Task: estimate the r2SCAN meta-GGA result for Cu4 Pd1 Y1 (F-43m).
Answer: formation energy from the elements -0.35 eV atom⁻¹

Task: estimate the r2SCAN meta-GGA result for H1 Pd3 Y1 (Pm-3m).
Answer: magnetic moment per atom 0.00 μ_B/atom

Q: What does r2SCAN meta-GGA give for C2 Ca1 N2 S2 (P-4m2)?
A: The low-frequency dielectric constant is 8.5.

Task: estimate the r2SCAN meta-GGA result for Er1 O2 Rb1 (R-3m).
Answer: ρ 7.12 g/cm³ and formation energy with respect to competing phases -108 meV per atom